{"formula": "a-InZnO (In:Zn = 5:1)", "case": "O atom (bonded to 3 In at 2.00 to 2.12 Å), pristine, quenched model 5", "xc": "HSE06 on r2SCAN geometries", "remark": "such values missed their lab check; a learned potential made the glass", "quadrupole coupling C_Q of ¹⁷O [MHz]": 5.65}
{"formula": "amorphous phase of In-Ga-Zn-O with 2:3:1 cation stoichiometry", "case": "O atom (bonded to 2 Ga and 1 Zn; 3.90 Å from the defect) at an O vacancy with one H 2.0 Å away (charge -1; as H on metal; the missing O was bonded to 1 In and 2 Ga; the metals nearest to the vacant site are In at 1.5 Å, Ga at 2.0 Å, Ga at 2.6 Å, Zn at 3.3 Å and Ga at 3.4 Å)", "xc": "r2SCAN", "remark": "such values missed their lab check; a learned potential made the glass; it may ionize in a larger cell; metals trap two of the electrons, and in HSE06 such forms are almost never as stable as charge +1", "quadrupole coupling C_Q of ¹⁷O [MHz]": 5.30, "field-gradient asymmetry η": 0.61}
{"formula": "a-InGaO (In:Ga = 1:2)", "case": "O atom (bonded to 3 In; 4.00 Å from the defect) at interstitial H (charge -1; as H on metal; nearest metals Ga at 1.7 Å, In at 1.9 Å, Ga at 3.1 Å, Ga at 3.2 Å and In at 3.2 Å)", "xc": "HSE06 on r2SCAN geometries", "remark": "such values missed their lab check; a learned potential made the glass; usually not the lowest form at this charge; includes a lasting rearrangement of the glass", "quadrupole coupling C_Q of ¹⁷O [MHz]": 3.53}
{"formula": "amorphous phase of In-Ga-Zn-O with 1:1:2 cation stoichiometry", "case": "O atom (bonded to 2 Ga and 1 Zn; 3.96 Å from the defect) at an O vacancy holding one H (charge -1; as H on metal; the missing O was bonded to 2 Ga and 1 Zn; nearest metals Ga at 1.5 Å, Ga at 1.7 Å, Zn at 2.1 Å, Zn at 3.2 Å and Zn at 3.4 Å)", "xc": "LAK on r2SCAN geometries", "remark": "such values missed their lab check; a learned potential made the glass; metals trap two of the electrons, and in HSE06 such forms are almost never as stable as charge +1", "quadrupole coupling C_Q of ¹⁷O [MHz]": 5.39}